Computed values

## MnFe6Co (P4/mmm)
PBE results
density of states within about 0.4 eV of the Fermi level: 0.939 states/eV per atom
spin polarisation near the Fermi level: 24.09 %
largest spin moment on one atom: 2.353 μB

## B2 MgAu (110), 16.1 Å slab
PBE+D3 results
remark: doubtful: it includes the strain energy of another functional's geometry
surface energy: 1.4 J/m²

## Ta3VO10 (Pm)
PBE results
lattice constant a: 3.928 Å
lattice constant b: 3.817 Å
lattice constant c: 12.82 Å
β of the conventional cell: 90.09 °

## TaMo, (010) film, thickness ≈ 9 Å, indexed as {110} in the underlying cubic cell, W substituted for the outermost Ta
PBEsol results
work function: 4.7 eV